{"compound": "Lu16Zr15SnO56", "space_group": "No. 8", "method": "r2SCAN", "magnetic moment [μB per atom]": 0.00}